First-principles data

formula  symmetry  case  method  remark  result
ilmenite NiO3Ti  R-3, #148  Mo_Ti center, with 7.14% molybdenum  r²SCAN  not the ground state; doubtful  cell spin magnetic moment 26 μ_B; largest local spin magnetic moment μ_spin 1.658 μ_B
hexagonal InN  -  Ta_In center, 1 in every 18 substituted  r²SCAN  -  energy of substitution -1.77 eV
Ba2GeP2  P2_1/c, #14  Al_Ge center, 1 in every 8 substituted  SevenNet-0 (machine-learned potential)  -  energy of substitution -0.35 eV
TaV2Ru  F-43m  -  r²SCAN+SOC  -  N(E) within ~0.2 eV of E_F 0.639 states/eV per atom; mean Fermi speed 4.316 10⁵ m/s